First-principles data

Q: What does r2SCAN+rVV10 give for an unsupported ($\bar{1}$11) nanosheet comprising 6 cationic layers of m-ZrO$_2$ (P21/c) (unpassivated, 44 Å² cell containing 1 Ba_Zr and 1 oxygen vacancy, dopants in the second cation layer from the surface) (remark: not checked against measurements; the k-mesh can miss a band edge)?
A: The ionization energy of the surface near the dopants is 6.44 eV, the ionization potential on the side away from the dopants is 6.85 eV, the electron affinity (E$_{vac}$ − E$_C$), near-dopant face is 2.79 eV, the electron affinity E$_{ea}$ of the film face away from the dopants is 3.20 eV and the calculated bandgap energy (counting any surface states) is 3.6 eV.

Task: estimate the LDA on r2SCAN+rVV10 geometries result for a ferroelectric o-phase (Pca21) Hf$_{0.5}$Zr$_{0.5}$O$_2$ (001) layer between two grounded Ti-terminated TiN (111) contacts (8 cation planes thick, ordered alloy, rock-salt TiN strained to fit the film, abrupt single-domain model, polarization counted from cubic fluorite, polarized from bottom to top, with one added O atom in the bottom electrode, one per 79 Å², neutral cell) (remark: not checked against measurements; an electrode reconstructed; the defect may be spread over several sites; the film became distorted at an interface).
Answer: formation energy of the added O, relative to O$_2$ at 0 K, uncorrected -5.09 eV